Task: estimate the SCAN+rVV10 result for the (001) face of tetragonal AlAu4 (I4/m) (9.5 Å thick) (remark: doubtful: it includes the strain energy of another functional's geometry).
Answer: surface energy σ 1.47 J m⁻²

Q: What does r2SCAN give for the neutral Sr self-interstitial in monoclinic Pd9SrBa2 (C2/m) (36 atoms per supercell)?
A: The density of states N(E) averaged over approximately EF ± 0.4 eV is 0.535 states/eV per atom.

Task: estimate the PET-MAD-S 1.6 (machine-learned potential) result for monoclinic Ti4SiGeW2C8 (Cm).
Answer: G_VRH 83.73 GPa, VRH Young's modulus 216.2 GPa, highest phonon frequency at q = 0 for the cell used in the calculation 766.2 cm^-1, enthalpy of mixing ΔH_mix from the P3m1 end members Ti2SiWC4 and Ti2GeWC4 -0.104 meV per atom, Poisson's ratio (Voigt–Reuss–Hill average) 0.291 and longitudinal acoustic velocity (polycrystalline average) 6.750 km s⁻¹

Q: What does TM give for the (001) face of monoclinic Y2SrF8 (C2) (15.4 Å thick) (remark: doubtful: it includes the strain energy of another functional's geometry)?
A: The surface energy σ is 0.75 J m⁻².